GGA-PBEsol predicts that Fe2In3 [P-3m1] (+2% biaxial strain in the (0001) plane) has an a-axis lattice constant of 4.523 Å, a lattice parameter c of 5.309 Å, a density of 8.052 g/cm³, an avg. NN distance rNN of 2.575 Å, a minimum first-shell distance around In of 2.553 Å and a maximum distance from In to its first-shell neighbors of 3.296 Å.
HSE06 gives CdNa2Se4Si [I-42m] a calculated E_gap of 2.10 eV.
GGA-PBEsol predicts that CuIr3La4 [Pmm2] has an average DOS within approximately ±0.2 eV of the Fermi level of 0.573 states/eV per atom.
r²SCAN gives Fe2O9Sr3Ti [P4/mmm] (-0.8% uniaxial strain along [110]) a mean strain normal to the load axis of 0.199 %.
HSE06 gives Al3Hf3PdRh2 [P-62m] a calculated E_gap of 0.00 eV.
SCAN+rVV10 predicts that Au2CoGeS4 [Pmn21] (spins ferromagnetic) has a net magnetic moment μ of 0.38 μB per atom.
HISS predicts that Cu6GeSn [P4/mmm] has a lowest Γ-point phonon frequency excluding acoustic modes (imaginary reported as negative) of 91.31 cm-1.
HSE06 gives Ge2Hf2NiPt [R3m] (remark: doubtful: it includes the strain energy of another functional's geometry) an enthalpy of formation of -0.99 eV atom⁻¹.